Calculated properties

| formula | symmetry | case | experiment | functional | remark | result |
|---|---|---|---|---|---|---|
| GdB6 | Pm-3m | - | - | HSE06 | - | lowest q = 0 optical phonon frequency ν_opt (minus sign if imaginary) 130.4 cm^-1 |
| epsilon-InSe | - | under 4 GPa | InSe (γ, R3m) at ambient pressure: thermal conductivity = 8.5 W/(m K) (in the basal plane), thermal conductivity = 1.74 W/(m K) (along c) | rev-vdW-DF2 | - | lowest q = 0 optical phonon frequency ν_opt (minus sign if imaginary) 30.69 cm^-1; Tr(κL)/3 at 300 K 5.293 W/m·K; κph(300 K) perpendicular to the c axis 6.079 W/m·K; c-axis κ_lat at 300 K 3.720 W/m·K; isotropic average of the lattice thermal conductivity tensor at 300 K in the absence of isotopic disorder 5.371 W/m·K |
| TaIrZn | Imm2 | lattice parameters set to TaIrAu values | - | HSE06 | without LO-TO splitting | maximum zone-center phonon frequency (no LO-TO splitting) 201 cm^-1 |
| Nb2Se | P4/nmm | - | - | rVV10 | without LO-TO splitting | maximum zone-center phonon frequency (no LO-TO splitting) 252 cm^-1 |